Computed values

Task: estimate the HSE06 result for the (001) surface of Pt5Ge2 (C2/c) (11.1 Å film).
Answer: density of states within about 0.2 eV of the Fermi level 0.387 states/eV per atom

Q: What does LDA give for the neutral v(Ca) defect in CaFe2SiP (I4mm) (25-site supercell) (remark: doubtful: the result may owe much to the strain of another method's geometry)?
A: The density of states within about 0.4 eV of the Fermi level is 0.907 states/eV per atom, the spin polarisation near the Fermi level is -23.80 %, the net spin moment of the cell is 4.627 μB and the largest spin moment on one atom is 1.028 μB.

Q: What does HSE03 give for the (11-20) surface of GaAlAsSb (R3m) (6.3 Å thick film)?
A: The computed band gap is 0.6 eV.

Q: What does r²SCAN give for the Ca(Mg) defect in Mg2In9Bi (P4/mmm) (1 in every 4 substituted) (remark: doubtful: the k-mesh, or the interpolation on it, may be too coarse)?
A: The lattice constant a is 4.783 Å, the lattice constant c is 13.70 Å and the mean distance from the doped site to its 12 nearest neighbours is 3.360 Å.

Task: estimate the HSE06 result for the (100) surface of Y4SiAs2Se (I-4m2) (5.7 Å film) (remark: doubtful: it includes the strain energy of another functional's geometry).
Answer: surface energy 0.7 J/m²

Q: What does r²SCAN give for the (100) surface of AuCu5 (Cmmm) (3.7 Å film) (remark: doubtful)?
A: The work function is 4.8 eV.

Q: What does HSE06 give for the La(Ac) defect in Li2AcBS4 (I-42m) (1 in every 4 substituted)?
A: The computed widest gap near the Fermi level is 2.753 eV and the computed gap between filled and empty levels is 2.753 eV.

Q: What does HSE06 give for Si substituting for V (12-fold site) in V5Se4 (I4/m) (1 in 15)?
A: The density of states within about 0.4 eV of the Fermi level is 0.292 states/eV per atom.